| Crystal | Space group | System | Method | Remark | Result |
|---|---|---|---|---|---|
| Al3Zr | I4/mmm | Si on Al's site, the 4e Al site, D023 structure | r2SCAN | - | relaxation volume V_rel calculated with a supercell of 200 lattice sites -3.2 Å³; distance from the point-defect atom to the closest zirconium atom 2.76 Å; off-centre displacement of the Si defect atom from its site 0.19 Å; Bader net charge of the silicon atom forming the defect -1.42 e |
| InGaZnO4 | No. 10 | Sn_In-Li_Zn complex, cation-ordered supercell, global-minimum configuration found per charge state | HSEsol | the pair may not be bound; not checked against measurements | Ω_rel for q = +1 with EF at the valence-band maximum -1.0 Å³; Ω_rel for q = +1 with EF at the conduction-band minimum 2.7 Å³ |
| A-type La2O3 | - | Ru_i, in the lowest-energy configuration along its migration path | PBEsol | not checked against measurements | Ω_rel for q = +1 with EF at the valence-band maximum 10.9 Å³; Ω_rel for q = +1 with EF at the conduction-band minimum 11.3 Å³ |
| c-Si | - | Cd_Si, ground-state structure at each charge state q | DD-r²SCAN | - | Ω_rel for q = -1 with EF at the valence-band maximum 9.8 Å³; Ω_rel for q = -1 with EF at the conduction-band minimum 12.5 Å³; dΔE_f/dε for (001) in-plane biaxial strain (positive in tension), q = -1, εF = 0 at the VBM -76 meV/%; dE_f/dε for uniaxial stress ∥ [110] (ε > 0 in tension, q = -1, EF = E_VBM, min. over orientations) -63 meV/%; maximum strain derivative of the defect formation energy over orientations, uniaxial tension along [110], charge state -1, Fermi level at the VBM -8 meV/% |
| wurtzite AlN | P63mc | Mg on Al's site next to a vacancy of Al, in its lowest form at each charge | DD-r²SCAN | the spin is unsure; not checked against measurements | relaxation volume in charge state 0 10.5 Å³; slope of the defect formation energy versus biaxial strain in the (001) plane (tensile positive) for charge state 0 -249 meV/%; strain derivative of the defect formation energy for uniaxial stress along [100] (tensile strain positive), charge state 0, minimum over defect orientations -90 meV/%; dE_f/dε for uniaxial stress ∥ [100] (ε > 0 in tension, q = 0, max. over orientations) -88 meV/% |
| 4H-SiC | No. 186 | Zn_Si, ground-state structure at each charge state q | DD-r²SCAN | not checked against measurements | Ω_rel for q = -1 with EF at the valence-band maximum 5.4 Å³; Ω_rel for q = -1 with EF at the conduction-band minimum 4.9 Å³; dΔE_f/dε for (001) in-plane biaxial strain (positive in tension), q = -1, εF = 0 at the VBM -86 meV/%; dE_f/dε for uniaxial stress ∥ [100] (ε > 0 in tension, q = -1, EF = E_VBM, min. over orientations) -71 meV/%; maximum strain derivative of the defect formation energy over orientations, uniaxial tension along [100], charge state -1, Fermi level at the VBM -16 meV/% |
| monoclinic Ga2O3 | - | Co_Ga, ground-state structure at each charge state q | r2SCAN | not checked against measurements | Ω_rel for q = -1 with EF at the valence-band maximum 3.7 Å³; Ω_rel for q = -1 with EF at the conduction-band minimum -3.5 Å³ |
| Si2N2O | Cmc21 | Zn on Si's site, in its lowest form at each charge | HSEsol | not checked against measurements | relaxation volume in charge state 0 8.2 Å³ |
| diamond (C) | - | C_i-O_C complex, ground-state structure at each charge state q | DD-r²SCAN | - | relaxation volume in charge state 0 9.8 Å³; lowest (most negative or least positive) strain derivative of the formation energy among defect orientations, (001) biaxial tension, q = 0 -511 meV/%; biaxial strain coefficient of the defect formation energy ((001) plane, tensile positive), highest value over all orientations, charge state 0 -509 meV/%; strain derivative of the defect formation energy for uniaxial stress along [110] (tensile strain positive), charge state 0, minimum over defect orientations -462 meV/%; dE_f/dε for uniaxial stress ∥ [110] (ε > 0 in tension, q = 0, max. over orientations) -44 meV/% |
| cubic CaF2 | - | H_i-V_Ca complex, ground-state structure at each charge state q | HSE06 | not checked against measurements | relaxation volume in charge state 0 5.8 Å³ |
| zinc-blende GaAs | - | O_As-B_Ga complex, ground-state structure at each charge state q | HSE06 | - | Ω_rel for q = -1 with EF at the valence-band maximum -26.4 Å³; Ω_rel for q = -1 with EF at the conduction-band minimum -45.3 Å³; lower bound over defect orientations of the formation energy change per unit tensile biaxial strain in the (001) plane, charge -1, Fermi level at VBM 48 meV/%; maximum dE_f/dε over defect orientations for biaxial tensile strain in the (001) plane, q = -1, EF at the VBM 313 meV/%; dE_f/dε for uniaxial stress ∥ [110] (ε > 0 in tension, q = -1, EF = E_VBM, min. over orientations) 5 meV/%; maximum strain derivative of the defect formation energy over orientations, uniaxial tension along [110], charge state -1, Fermi level at the VBM 215 meV/% |
| OsAl | No. 221 | V_Os | r2SCAN | - | relaxation volume V_rel calculated with a supercell of 216 lattice sites -2.2 Å³; vacancy-to-nearest-Al distance 2.56 Å |
| IrSi | No. 62 | H_i, another low-lying interstitial site, hydrogen adjacent to 3 iridium and 2 silicon atoms, 1.75 Å from the nearest iridium position in the perfect crystal | r2SCAN | rough, from a coarse k-mesh | Ω_rel 2.7 Å³ |
| hafnon (HfSiO4) | - | H_i-V_Hf complex, ground-state structure at each charge state q | r2SCAN | not checked against measurements | Ω_rel for q = -1 with EF at the valence-band maximum 4.0 Å³; Ω_rel for q = -1 with EF at the conduction-band minimum 0.0 Å³; dΔE_f/dε for (001) in-plane biaxial strain (positive in tension), q = -1, εF = 0 at the VBM -11 meV/%; dE_f/dε for uniaxial stress ∥ [100] (ε > 0 in tension, q = -1, EF = E_VBM, min. over orientations) -61 meV/%; maximum strain derivative of the defect formation energy over orientations, uniaxial tension along [100], charge state -1, Fermi level at the VBM 51 meV/% |
| HfO2 | No. 29 | Ta_Hf, ground-state structure at each charge state q | DD-r²SCAN | not checked against measurements | Ω_rel for q = +1 with EF at the valence-band maximum -3.6 Å³; Ω_rel for q = +1 with EF at the conduction-band minimum -1.8 Å³; dΔE_f/dε for (001) in-plane biaxial strain (positive in tension), q = +1, εF = 0 at the VBM 65 meV/%; slope of defect formation energy vs. tensile strain, uniaxial stress along [100], charge +1, Fermi level at the valence band edge -8 meV/% |
| beta-Si3N4 | - | Ge_Si, ground-state structure at each charge state q | r2SCAN | not checked against measurements | relaxation volume in charge state 0 4.1 Å³; slope of the defect formation energy versus biaxial strain in the (001) plane (tensile positive) for charge state 0 -102 meV/%; strain derivative of the defect formation energy for uniaxial stress along [100] (tensile strain positive), charge state 0, minimum over defect orientations -34 meV/%; dE_f/dε for uniaxial stress ∥ [100] (ε > 0 in tension, q = 0, max. over orientations) -24 meV/% |
| TaSi2 | No. 180 | bound F–vacancy pair, with the vacancy on the Si site,, F adjacent to 1 Si and 1 Ta | r2SCAN | rough, from a coarse k-mesh | Ω_rel 2.2 Å³ |
| RuSi | No. 221 | Ni_Si | r2SCAN | it's magnetic in only some functionals | relaxation volume V_rel calculated with a supercell of 216 lattice sites -1.7 Å³; distance from the point-defect atom to the closest ruthenium atom 2.57 Å; Bader net charge of the nickel atom forming the defect 0.19 e; Ni defect site moment along the supercell's total magnetic moment 0.80 Bohr magnetons |
| RhSi | P213 | Si vacancy | r2SCAN | - | relaxation volume V_rel calculated with a supercell of 216 lattice sites -2.1 Å³; vacancy-to-nearest-Rh distance 2.53 Å |
| CaF2-type NiSi2 | - | V_Si | PBEsol | not checked against measurements | Ω_rel -8.4 Å³; slope of the defect formation energy versus biaxial strain in the (001) plane (tensile positive) 48 meV/%; ∂E_form/∂ε for [100] uniaxial loading with free lateral relaxation, tensile strain positive 14 meV/% |
| C54 TiSi2 | Fddd | Mo on Ti's site | r2SCAN | not checked against measurements | Ω_rel -2.9 Å³; slope of the defect formation energy versus biaxial strain in the (001) plane (tensile positive) 42 meV/%; ∂E_form/∂ε for [100] uniaxial loading with free lateral relaxation, tensile strain positive 19 meV/% |
| alpha-Al2O3 | - | N_O-N_O complex, ground-state structure at each charge state q | DD-r²SCAN | not checked against measurements | Ω_rel for q = +1 with EF at the valence-band maximum 5.5 Å³; Ω_rel for q = +1 with EF at the conduction-band minimum 13.6 Å³ |
| zinc-blende GaP | F-43m | O on P's site next to interstitial H, in its lowest form at each charge | HSE06 | not checked against measurements | relaxation volume in charge state 0 -7.6 Å³; slope of the defect formation energy versus biaxial strain in the (001) plane (tensile positive) for charge state 0 47 meV/%; strain derivative of the defect formation energy for uniaxial stress along [110] (tensile strain positive), charge state 0, minimum over defect orientations -43 meV/%; dE_f/dε for uniaxial stress ∥ [110] (ε > 0 in tension, q = 0, max. over orientations) 89 meV/% |
| periclase (MgO) | - | S_O, ground-state structure at each charge state q | HSE06 | not checked against measurements | Ω_rel for q = +2 with EF at the valence-band maximum 21.2 Å³; Ω_rel for q = +2 with EF at the conduction-band minimum 41.9 Å³; lower bound over defect orientations of the formation energy change per unit tensile biaxial strain in the (001) plane, charge +2, Fermi level at VBM -320 meV/%; maximum dE_f/dε over defect orientations for biaxial tensile strain in the (001) plane, q = +2, EF at the VBM -292 meV/%; dE_f/dε for uniaxial stress ∥ [110] (ε > 0 in tension, q = +2, EF = E_VBM, min. over orientations) -261 meV/%; maximum strain derivative of the defect formation energy over orientations, uniaxial tension along [110], charge state +2, Fermi level at the VBM -43 meV/% |